Computed values

| formula | space group | case | method | remark | result |
|---|---|---|---|---|---|
| Ga2AlAs3 | Imm2 | -0.8% biaxial strain in the (001) plane | DFT (PBEsol) | - | strain energy Es 1.006 meV per atom; half-trace of the in-plane stress tensor (compression negative) -0.896 GPa |
| SiO2 | P6322 | +1.2% biaxial strain in the (10-10) plane | DFT (PBE) | - | strain energy Es 2.561 meV per atom; half-trace of the in-plane stress tensor (compression negative) 2.117 GPa |
| CuSe | Cmcm | (001) plane strained biaxially by -1.6% | PET-OMAD-S (machine-learned potential) | - | strain energy Es 6.265 meV per atom; half-trace of the in-plane stress tensor (compression negative) -3.444 GPa |
| Al3In2Sc2N7 | R3m | (0001) plane strained biaxially by -3% | SevenNet-0 (machine-learned potential) | - | strain energy Es 26.15 meV per atom; half-trace of the in-plane stress tensor (compression negative) -13.84 GPa |
| AlInO3 | R3c | (0001) plane strained biaxially by +4.5% | DFT (PBE) | - | strain energy Es 52.59 meV per atom; half-trace of the in-plane stress tensor (compression negative) 16.97 GPa |
| TaCrS4 | Cmmm | uniaxial strain ε = +0.75% along [010] | MACE-MPA-0 (machine-learned potential) | - | strain energy Es 0.448 meV per atom; uniaxial stress (tension positive) 0.972 GPa |
| Mn2Cu2AsSb | P4mm | uniaxial strain ε = -2.4% along [001] | MACE-MPA-0 (machine-learned potential) | not the ground state | strain energy Es 2.486 meV per atom; uniaxial stress (tension positive) -2.046 GPa |
| AgBiO3 | R-3 | -2.4% biaxial strain in the (0001) plane | DFT (PBEsol) | - | strain energy Es 8.858 meV per atom; half-trace of the in-plane stress tensor (compression negative) -4.036 GPa |
| CuNiCo3 | R3m | uniaxial strain ε = +0.8% along [0001] | SevenNet-0 (machine-learned potential) | - | strain energy Es 0.472 meV per atom; uniaxial stress (tension positive) 1.707 GPa |
| SnRb8GeS8 | F-43m | uniaxial strain ∥ [001]: +1.5%, transverse dimensions constant | MACE-MPA-0 (machine-learned potential) | - | strain energy Es 0.453 meV per atom; uniaxial stress (tension positive) 0.265 GPa |
| HfWTi2O8 | Pm | +0.5% biaxial strain in the (001) plane | SevenNet-0 (machine-learned potential) | - | strain energy Es 0.378 meV per atom; half-trace of the in-plane stress tensor (compression negative) 1.036 GPa |
| RuWP2 | Pmn2_1 | shear strain of +4.5% between the [100] and [001] directions | PET-OMat-S (machine-learned potential) | - | strain energy Es 9.088 meV per atom; shear stress τ 4.681 GPa |